- cristobalite-like GeSe2 [#122], I atom occupying a Se lattice site (ISe): G0W0 from r2SCAN + r2SCAN+rVV10 relaxation energies (remark: not converged with the cell's size; not checked against measurements) E(+/-) - E_VBM 1.61 eV